compound  symmetry  method  remark  energy of mixing from Ag3In and Ag3Au in the Pmmn structure [meV/atom]
orthorhombic Ag<sub>12</sub>In<sub>3</sub>Au  Fmm2  SG4  doubtful: it includes the strain energy of another functional's geometry  -2.169